Simulation summary

At the DFT (r2SCAN) level, LaAuAl3 (I4mm) shows a shear modulus of elasticity of 54 GPa and a tensile modulus of 135 GPa.
At the r²SCAN+rVV10 level, HgTeI (C2/m) shows a shear modulus of elasticity of 8 GPa and a tensile modulus of 20 GPa.
At the DFT (r2SCAN) level, lithium gold niobium oxide (Li24AuNb7O32) (R3m) shows a shear modulus of elasticity of 64 GPa and a tensile modulus of 158 GPa.
According to DFT (r2SCAN), Hf2CoPd intermetallic (C2/m) has a shear modulus of elasticity of 48 GPa and a tensile modulus of 131 GPa.
At the DFT (r2SCAN) level, titanium cobalt nitride (Ti4CoN2) (Cmcm) shows a shear modulus of elasticity of 138 GPa and a tensile modulus of 342 GPa.
At the DFT (r2SCAN) level, A15 V3Co shows a shear modulus of elasticity of 120 GPa and a tensile modulus of 307 GPa.
According to DFT (LDA), Heusler Ni2NbSn has a shear modulus of elasticity of 43 GPa and a tensile modulus of 122 GPa.
According to DFT (r2SCAN), GaBP2 (I-42d) has a shear modulus of elasticity of 95 GPa and a tensile modulus of 226 GPa.
At the DFT (r2SCAN) level, Nb3BeC (Cmcm) shows a shear modulus of elasticity of 127 GPa and a tensile modulus of 316 GPa.
According to DFT (r2SCAN), yttrium zirconium nitride (YZr3N) (Pmn2_1) has a shear modulus of elasticity of 45 GPa and a tensile modulus of 117 GPa.
Experimentally, YB4 (P4/mbm) has a Young's modulus of 350 GPa. At the r²SCAN+rVV10 level, YB4 (P4/mbm) shows a shear modulus of elasticity of 151 GPa and a tensile modulus of 355 GPa.
At the r²SCAN+U level, BaMg2(PO4)2 (I41/acd) shows a shear modulus of elasticity of 65 GPa and a tensile modulus of 163 GPa.
According to DFT (r2SCAN), half-Heusler LiMgSb has a shear modulus of elasticity of 29 GPa and a tensile modulus of 71 GPa.
According to DFT (PBEsol), Fe9Co7 (Pm-3m) has a shear modulus of elasticity of 108 GPa and a tensile modulus of 279 GPa.
According to DFT (r2SCAN), La4Ni3Ir intermetallic (Pmm2) has a shear modulus of elasticity of 15 GPa and a tensile modulus of 42 GPa.
At the DFT (r2SCAN) level, Pd5Al3 intermetallic (Pbam) shows a shear modulus of elasticity of 54 GPa and a tensile modulus of 146 GPa.
At the DFT (r2SCAN) level, zirconium gallium silicide (Zr2GaSi) (Amm2) shows a shear modulus of elasticity of 88 GPa and a tensile modulus of 216 GPa.
At the DFT (r2SCAN) level, strontium rhodium boride (Sr3Rh8B6) (Fmmm) shows a shear modulus of elasticity of 93 GPa and a tensile modulus of 237 GPa.
According to DFT (r2SCAN), magnesium titanium niobium oxide (Mg4Ti5NbO16) (P1) has a shear modulus of elasticity of 65 GPa and a tensile modulus of 167 GPa.
According to DFT (r2SCAN), V8Co intermetallic (I4/mmm) has a shear modulus of elasticity of 51 GPa and a tensile modulus of 140 GPa.
At the DFT (r2SCAN) level, CdGa2GeN4 (I-42m) shows a shear modulus of elasticity of 91 GPa and a tensile modulus of 234 GPa.
According to r²SCAN+rVV10, Tl2HgSiTe4 (I-42m) has a shear modulus of elasticity of 13 GPa and a tensile modulus of 33 GPa.
At the DFT (r2SCAN) level, erbium copper selenide (ErCu3Se3) (R-3) (spin-unpolarized) shows a shear modulus of elasticity of 28 GPa and a tensile modulus of 74 GPa.
At the DFT (r2SCAN) level, copper manganese telluride (Cu4MnTe4) (I-42m) shows a shear modulus of elasticity of 21 GPa and a tensile modulus of 56 GPa.
At the DFT (r2SCAN) level, Mn5Rh intermetallic (Cmmm) shows a shear modulus of elasticity of 67 GPa and a tensile modulus of 165 GPa.
According to r²SCAN+rVV10, Pr4SbTe3 (I4/mmm) has a shear modulus of elasticity of 29 GPa and a tensile modulus of 75 GPa.
According to DFT (r2SCAN), Heusler Ru2MnSi (Fm-3m) has a shear modulus of elasticity of 144 GPa and a tensile modulus of 365 GPa.
According to r²SCAN+U, Ni2Co(PO4)2 (P21) has a shear modulus of elasticity of 57 GPa and a tensile modulus of 145 GPa.
According to DFT (r2SCAN), FeGa2Al6 intermetallic (P4/nbm) has a shear modulus of elasticity of 39 GPa and a tensile modulus of 102 GPa.
According to DFT (r2SCAN), titanium iron antimonide (Ti5FeSb2) (I4/mcm) has a shear modulus of elasticity of 61 GPa and a tensile modulus of 158 GPa.
According to DFT (r2SCAN), Ca3Al3SbSi2O14 (P321) has a shear modulus of elasticity of 50 GPa and a tensile modulus of 131 GPa.
At the DFT (r2SCAN) level, scandium germanide (Sc3Ge7) (Cmmm) shows a shear modulus of elasticity of 47 GPa and a tensile modulus of 119 GPa.